zircon-type hafnium silicate, N interstitial defect (N_{i}), in the growth limit that most favours this defect / r2SCAN with HSE06 band edges / formation energy (E_F = E_g/2): 5.89 eV
tetragonal CuZn2InSe4 in I-42m, Zn-on-In antisite (Zn_{In}), in the growth limit that most favours this defect / r2SCAN with HSE06 band edges (remark: further charges may be stable) / formation energy (E_F = E_g/2): 0.20 eV